We ran HSE06 on the complex formed by a gallium vacancy and substitutional boron on the gallium site in GaAs (charge 0, spin 3/2, about Cs symmetry, nucleus: As with 3 Ga at 2.45 to 2.46 Å, 4.33 Å from the atom with the most spin) (remark: the ground state is unsure; rough, as it's sensitive to the k-mesh) and found that its quadrupole coupling eQVzz/h of ⁷⁵As is 120 MHz and its field-gradient asymmetry η is 0.09.